{"compound": "ordered Mg0.5Zn0.5Se", "space_group": "R-3m", "system": "-1% [0001] uniaxial strain", "method": "DFT-PBEsol", "theoretical Eg [eV]": 0.26}
{"compound": "VTaO5", "space_group": "I4mm", "method": "DFT-r2SCAN", "theoretical Eg [eV]": 0.41}
{"compound": "zinc-blende GaP", "method": "DFT-HSE06", "theoretical Eg [eV]": 2.29, "experiment": "band gap 2.26 eV (cubic, 300 K)"}
{"compound": "HgGa2Te4", "space_group": "I-4", "method": "HSE06@PBE", "theoretical Eg [eV]": 1.27}
{"compound": "MoNbSe4", "space_group": "P-6m2", "system": "ε_biax = -2.4% in the (0001) plane", "method": "GFN1-xTB (tight binding)", "remark": "doubtful: it relaxed to a cell whose proportions differ from the given one's by over 8%", "theoretical Eg [eV]": 0.00}
{"compound": "Ir2CoHfSi4", "space_group": "Pm", "system": "ε_biax = +3% in the (001) plane", "method": "DFT-PBE", "theoretical Eg [eV]": 0.00}
{"compound": "Ca4SbBiO", "space_group": "I4mm", "method": "HSE06@PBE", "theoretical Eg [eV]": 1.76}
{"compound": "zinc-blende SnC", "space_group": "F-43m", "method": "DFT-HSE06", "remark": "doubtful: the pseudopotential, basis or grid may have caused an error", "theoretical Eg [eV]": 2.23}
{"compound": "Fe3Ge", "space_group": "Pm-3m", "system": "-1.5% [110] uniaxial strain, lateral dimensions fixed", "method": "DFT-PBE", "theoretical Eg [eV]": 0.00}
{"compound": "NiPtSe2", "space_group": "R3m", "method": "DFT (LDA)", "theoretical Eg [eV]": 0.00}
{"compound": "ordered HfS0.5Se1.5", "system": "2D sheet, +6% in-plane biaxial strain", "method": "HSE06@PBE", "theoretical Eg [eV]": 2.17}
{"compound": "Ga8Te2Se5S", "space_group": "P3m1", "method": "GLLB-SC", "theoretical Eg [eV]": 0.79}
{"compound": "VNbTi2Si8", "space_group": "C222", "system": "under +6.75% shear between [010] and [100]", "method": "DFT-PBEsol", "theoretical Eg [eV]": 0.00}
{"compound": "BiLi2AsF12", "space_group": "P-1", "system": "ε_biax = +0.8% in the (001) plane", "method": "B3LYP", "theoretical Eg [eV]": 5.00}
{"compound": "In3AlPAs3", "space_group": "P3m1", "method": "DFT-PBEsol", "theoretical Eg [eV]": 0.23}
{"compound": "AuPd", "space_group": "R-3m", "system": "+3.6% biaxial strain in (10-10), no Poisson relaxation", "method": "DFT-PBE", "theoretical Eg [eV]": 0.00}
{"compound": "CaZn3O4", "space_group": "P3m1", "method": "GW (G0W0@PBE)", "theoretical Eg [eV]": 2.36}
{"compound": "rock-salt LiI", "system": "ε_biax = -2% in the (001) plane", "method": "GW (G0W0@PBE)", "theoretical Eg [eV]": 5.87, "experiment": "unstrained LiI (Fm-3m): band gap 6.0 eV"}
{"compound": "HfSn3O8", "space_group": "I-42m", "system": "at 2.5 GPa", "method": "HSE06@PBE", "theoretical Eg [eV]": 3.48}
{"compound": "alpha-cristobalite SiO2", "space_group": "P41212", "system": "+3.6% biaxial strain in the (001) plane, other dimensions held", "method": "HSEsol", "theoretical Eg [eV]": 7.20, "experiment": "unstrained SiO2 (phase not stated): band gap 9.0 eV (300 K)"}
{"compound": "W2MoSi6", "space_group": "C222", "system": "+3% uniaxial strain along [100]", "method": "DFT-HSE06", "theoretical Eg [eV]": 0.34}
{"compound": "Fe3NiN", "space_group": "Pm-3m", "system": "+1.5% uniaxial strain along [110]", "method": "DFT (LDA)", "theoretical Eg [eV]": 0.00}
{"compound": "AlZnScC2", "space_group": "P-4m2", "method": "DFT-r2SCAN", "theoretical Eg [eV]": 0.89}
{"compound": "TiWSSe3", "space_group": "P3m1", "method": "rev-vdW-DF2", "theoretical Eg [eV]": 0.00}